Simulation summary

Task: estimate the r2SCAN, harmonic result for Li2ZrF6 (dilithium hexafluorozirconate) (#162).
Answer: frequency of the highest optical mode at Γ with LO–TO splitting 634 cm^-1

Task: estimate the revPBE+D3 result for fluorite-type strontium dichloride (#225).
Answer: frequency of the highest optical mode at Γ with LO–TO splitting 225 cm^-1 and wavenumber of the LO mode at the zone centre 225 cm^-1
As measured, SrCl2 (Fm-3m) has a zone-centre LO phonon of 228 cm⁻¹ (fluorite, F1u mode, infrared).

Q: What does revPBE give for kyawthuite (bismuth antimonate)?
A: The frequency of the highest optical mode at Γ with LO–TO splitting is 698 cm^-1.

Task: estimate the vdW-DF-cx result for FeO4Sb2 (#135) (remark: the same as without the splitting, since it is a metal in vdW-DF-cx).
Answer: frequency of the highest optical mode at Γ with LO–TO splitting 632 cm^-1

Q: What does RPBE give for WTe2 (Pmn21) (remark: it relaxed far from the starting structure; the same as without the splitting, since it is a metal in RPBE)?
A: The frequency of the highest optical mode at Γ with LO–TO splitting is 231 cm^-1.

Task: estimate the DFT (PBE) result for rutile MnF2 (P42/mnm).
Answer: frequency of the highest optical mode at Γ with LO–TO splitting 450 cm^-1

Q: What does r2SCAN0 give for anatase titanium(IV) oxide?
A: The frequency of the highest optical mode at Γ with LO–TO splitting is 912 cm^-1.

Task: estimate the RPBE result for monoclinic Ga2S3 (Cc).
Answer: frequency of the highest optical mode at Γ with LO–TO splitting 403 cm^-1
When Ga2S3 (γ, F-43m) is measured, the zone-centre LO phonon is 10.8 THz (298 K, infrared reflectivity).